DFT results

Crystal & Symmetry & Method & Energy of formation [eV/atom] & lab value \\
\hline
monoclinic Sc2S3 & C2/m & HSE06 & -2.15 & Sc2S3 (Fddd): formation enthalpy -1171.5 kJ/mol, or -2.4284 eV/atom (298 K) \\
A-type Y2O3 & P-3m1 & r²SCAN+rVV10 & -3.88 & Y2O3 (Ia-3): formation enthalpy -1906.7 kJ/mol \\
1H-CaAlSi & - & r2SCAN & -0.44 & - \\
CdHTeF & P6cc & r2SCAN & -1.04 & - \\
tetragonal Na2ZnSi5 & I-42d & PBE & -0.02 & - \\
tetragonal InGaS2 & I4/mcm & r²SCAN+rVV10 & -0.46 & - \\
triclinic YP12I3 & P-1 & r²SCAN+rVV10 & -0.37 & - \\
tetragonal KRhBi & P4/nmm & r2SCAN & -0.27 & - \\
hexagonal CsHgSb & P6_3/mmc & PBEsol & -0.40 & - \\
tetragonal Ba3Ni4P4H2 & P4mm & r2SCAN & -0.81 & - \\
cubic ScRu2In & Fm-3m & LDA & -0.26 & - \\
orthorhombic LiMgSn4 & Pmmm & r2SCAN & -0.01 & - \\